1. HfZr2Rh3 [Immm]: PET-MAD-S 1.6 (machine-learned potential) E_f -0.9 eV atom⁻¹